Q: What does DFT (r2SCAN) give for an O atom (bonded to 3 In; 3.48 Å from the defect) at an O vacancy holding one H (charge +1; as H on metal; the missing O was bonded to 3 In; nearest metals In at 2.1 Å, In at 2.3 Å, In at 3.1 Å, In at 3.7 Å and In at 3.9 Å) in amorphous-phase In₂O₃ (remark: such values missed their lab check; a learned potential made the glass; includes a lasting rearrangement of the glass)?
A: The C_Q(¹⁷O) is -4.93 MHz and the electric field gradient asymmetry parameter is 0.69.